DFT results

Within HSE06 with independent particles, at long wavelengths, orthorhombic BiThPaO6 (Imm2, No. 44) (wavelength: 589) is found to have a long-wavelength refractive index (HSE06-IPA) of 2.23 and a HSE06 independent-particle birefringence in the long-wavelength limit of 0.035.